amorphous Si36N22C28H54 (SiCN:H, [H] = 39 at.%), reaction Si-CH3 + HBr → Si-Br + CH4 of one molecule with one Si-CH3 bond, a single typical 1.86 Å bond between the attacked Si (bound to 2 N, 2 C) and the leaving C (bound to 3 H, 1 Si, angles to the bond 110°, 111°, 112°)
functional: transition-state theory on r2SCAN+rVV10
remark: not checked against measurements; the glass is a bond-switching model; no tunnelling or back reaction
lg A at 25 °C (prefactor A in s⁻¹, incl. ZPVE contribution): 12.4
log10 of the rate constant in s⁻¹ from the pre-reaction complex at 400 °C: 3.2
log₁₀ of the pseudo-first-order rate constant per bond in s⁻¹, in equilibrium with gas at 1 bar and 400 °C: -2.2
lg A at 400 °C (prefactor A in s⁻¹, incl. ZPVE contribution): 13.1
log10 of the rate constant in s⁻¹ from the pre-reaction complex at 900 °C: 7.6
log₁₀ of the pseudo-first-order rate constant per bond in s⁻¹, in equilibrium with gas at 1 bar and 900 °C: 1.6

porous organosilicate glass (SiCOH) with a CH3:Si ratio of 2:3 (Si27C18O45H54 model), reaction Si-O + HCl → Si-Cl + H-O of one molecule with one Si-O bond, attack at the Si of one SiO3C1 unit, 1.63 Å bond picked for low saddle-point energy, leaving O shared by 2 Si with a bridging angle of 144°
functional: transition-state theory on r2SCAN+rVV10
remark: not checked against measurements; the glass is a bond-switching model; rough, as the saddle's unstable mode wasn't resolved; no tunnelling or back reaction
lg A at 900 °C (prefactor A in s⁻¹, incl. ZPVE contribution): 11.4